Simulation summary

1. copper iron disulfide (CuFeS2) (#115), (001)-oriented surface, slab: large: the study of adsorption in HSE06 (starting from r²SCAN's structures) E_ads of CO (HSE06) 0.19 eV
2. strontium indium oxide (SrIn2O4) (#62), (001)-oriented surface: the study of adsorption in HSE06 (starting from r²SCAN's structures) E_ads of CO (HSE06) -0.34 eV
3. Na4CuSc2In3ZrS12 (C2/m), (001) surface, slab: large: the study of adsorption in HSE06 (starting from r²SCAN+rVV10's structures) E_ads of CO (HSE06) -0.81 eV
4. silicon(IV) selenide (SiSe2) (#122), (110)-oriented surface, slab: large: the study of adsorption in HSE06 (starting from r²SCAN+rVV10's structures) E_ads of CO (HSE06) -0.22 eV
5. Cu2MgSn3S8 (#166), (0001)-oriented surface, slab: large: the study of adsorption in HSE06 (starting from r²SCAN+rVV10's structures) E_ads of CO (HSE06) -0.54 eV
6. stannite Cu2CoSiS4, (001)-oriented surface, slab: large: the study of adsorption in HSE06 (starting from r²SCAN+rVV10's structures) E_ads of CO (HSE06) -0.60 eV
7. HfPtSn (#216), (110)-oriented surface, slab: large: the study of adsorption in HSE06 (starting from r²SCAN+rVV10's structures) E_ads of CO (HSE06) -1.60 eV
8. Ta2Ru8Al7Ge (#38), (001)-oriented surface: the study of adsorption in HSE06 (starting from r²SCAN's structures) (remark: on one of two sides that nearly tie) E_ads of CO (HSE06) -0.67 eV, difference in adsorption energy (H minus CO) at the HSE06 level 0.11 eV